DFT results

Crystal & System & Method & Remark & Result \\
\hline
(2×1)-reconstructed Ge(100) surface with each dimer atom capped by a single H & etch step (*Ge)2(*GeH)GeH + H2(g) → (*Ge)(*GeH)GeH2 + *GeH (H2 breaking the Ge-Ge back bond), 1.28 nm² cell & r²SCAN+rVV10 & - & Ge-H distance at the transition state (a bond that the reaction forms, shorter of two) 2.21 Å; Ge-H distance at the transition state (a bond that the reaction forms, longer of two) 2.23 Å; H-H distance at the transition state (a bond that the reaction breaks) 0.79 Å; Ge-Ge distance at the transition state (a bond that the reaction breaks) 3.86 Å; lower bound on the transition state's imaginary frequency 455 cm-1 \\
amorphous SiO2 with 4.1 OH per nm² & reaction C2H2N3* + H2O → triazole + OH* at a full inhibitor layer of 1,2,4-triazole (bound by triazole + OH* → C2H2N3* + H2O; 3.4 per nm²), 1.45 nm² cell, gas at 10 Pa & transition-state theory on ωB97M-V//r²SCAN+rVV10 & r2SCAN+rVV10 missed its lab check on layers' densities and losses; one patch of a glass that a learned potential made; the loss may only thin the layer; the slab has a lower form & log10 of the net rate per site in s⁻¹, ignoring competing reactions (150 °C) 2.9; log10 of the net rate per site in s⁻¹, ignoring competing reactions (250 °C) 2.4; log10 of the net rate per site in s⁻¹, ignoring competing reactions (350 °C) 2.1; log10 of the net rate per site in s⁻¹, ignoring competing reactions (450 °C) 1.9 \\
free-standing hexagonal BN monolayer with one B atom replaced by Ti & - & r²SCAN+rVV10 with spin–orbit coupling & such values missed their lab check & transition level above valence band (+1/0) 1.13 eV; transition level relative to the vacuum level (+1/0) -4.91 eV \\
fluorinated α-Al2O3(0001), with 15.3 bridging F per nm² & recoil ejection of O from the surface, kick along the outward normal to the O atom, which has 4 O-Al bonds to the surface and lies 2.07 Å below the highest atom, 1.37 nm² cell at 0 K, one trajectory after a recoil of 23.24 eV & r²SCAN molecular dynamics & - & force pulling the O back (at 3.28 fs) 10.24 eV/Å; force pulling the O back (at 6.98 fs) 15.91 eV/Å; force pulling the O back (at 11.73 fs) 12.56 eV/Å; force pulling the O back (at 19.69 fs) 2.66 eV/Å; force pulling the O back (at 29.88 fs) 1.47 eV/Å; force pulling the O back (at 43.42 fs) 0.39 eV/Å \\
tetragonal Hf0.5Zr0.5O2:La,Ta (P42/nmc, 6.25% La and 6.25% Ta relative to all cations) & stress-free, one quasi-random Hf14Zr14La2Ta2O64 cell & r²SCAN+rVV10 & - & effective coordination number of Ta 4.9; mean bond length of Ta 1.958 Å; effective coordination number of O 3.2; mean bond length of O 2.141 Å \\
the reaction SiClI2* → SiI2* + Cl* on Si-terminated NiSi2(111) & - & r²SCAN+rVV10//rev-vdW-DF2 & the same calculation in rev-vdW-DF2 missed its lab check; a reactant or product has no intact minimum & activation barrier from the adsorbed reactant 0.88 eV \\
amorphous phase of In-Ga-Zn-O with 1:1:2 cation stoichiometry & 13 O atoms (those within 4 Å of the defect) at an O vacancy holding one H (charge -1; as H on metal; the missing O was bonded to 1 In, 1 Ga and 2 Zn; nearest metals Zn at 2.1 Å, In at 2.3 Å, Zn at 2.3 Å, Ga at 2.5 Å and Ga at 3.4 Å) & r²SCAN & not checked against measurements; a learned potential made the glass; metals trap two of the electrons, and in HSE06 such forms are almost never as stable as charge +1; includes a lasting rearrangement of the glass; without the cell's charged background, about 0.2 eV higher per unit of positive charge & mean initial-state O 1s binding-energy shift (relative to the same atoms without the defect) -0.19 eV \\
CH2C(O)CHCO on Co(0001) & - & r²SCAN+rVV10//rev-vdW-DF2 & the same calculation in rev-vdW-DF2 missed its lab check & formation energy (against CH4(g), H2O(g) and H2(g)) 5.27 eV \\
otherwise hydrogen-covered silicon (001)-(2×1) surface & reaction SiH3Cl(g) → SiH2Cl* + H* (dissociative adsorption) at the two atoms of one dimer (bare Si and bare Si), 2.36 nm² cell & transition-state theory on rev-vdW-DF2//r²SCAN+rVV10 & r2SCAN+rVV10 missed its lab check on barriers & log10 of the rate constant of crossing the barrier in s⁻¹ (from the adsorbed state, 800 °C) 11.6; log10 of the rate constant of crossing the barrier in s⁻¹ (from the adsorbed state, 1000 °C) 11.7 \\
addition of H⁺ and Cl⁻ to neutral [AsCl(OH)2] in water to form [AsCl2(OH)] with elimination of H2O & - & PBE0-D3(BJ)/SMD//B3LYP-D4 with no outer waters and a literature proton hydration energy & not checked against measurements, and ωB97M-V/SMD's mean absolute error on binding constants is 8.1 log units & log10 of the equilibrium constant at 25 °C 4.8 \\
In-substituted wurtzite AlN (8.33% cation-site substitution) & (0001) film at +2% biaxial strain, one quasi-random Al44In4N48 cell, uniform polarization reversal through the layered hexagonal structure & r²SCAN & the same calculation in r2SCAN+rVV10 missed its lab check; real films switch at far lower fields & intrinsic coercive field from the path's steepest slope (forward) 31.8 MV/cm; intrinsic coercive field from the path's steepest slope (backward) 31.8 MV/cm \\
MFM capacitor at 0 V (ferroelectric: tetragonal P4mm PbTiO3 (001), both electrodes: Pt (001)) & 17 cation planes thick, ending in PbO, at -3% biaxial strain, fcc Pt strained to fit the film, abrupt single-domain model, planes counted from the interface that the polarization points away from & r²SCAN+rVV10 & not checked against measurements & out-of-plane polar cation-anion offset in cation plane 13 0.67 Å; out-of-plane polar cation-anion offset in cation plane 14 0.48 Å; out-of-plane polar cation-anion offset in cation plane 15 0.68 Å; out-of-plane polar cation-anion offset in cation plane 16 0.49 Å; out-of-plane polar cation-anion offset in cation plane 17 0.67 Å \\